DFT results

Formula & Symmetry & Case & Theory & Remark & Result \\
\hline
Bi2 P1 Ti6 & No. 189 & (10-10) facet, 12.5 Å thick film & AM05 & - & work function φ 3.52 eV \\
Sc2Co2Zn & Immm & - & rev-vdW-DF2 & - & density of electronic states g(E) within roughly 0.2 eV on either side of the Fermi level 0.749 states/eV per atom \\
TaMo & C2/m & (100) surface, 7.9 Å film & r2SCAN+SOC & doubtful: it includes the strain energy of another functional's geometry & γ$_{surf}$ 3.14 J/m² \\
La4BiAs2 & P21/m & neutral As interstitial, 28-atom cell & optB88-vdW & - & density of electronic states g(E) within roughly 0.4 eV on either side of the Fermi level 0.754 states/eV per atom \\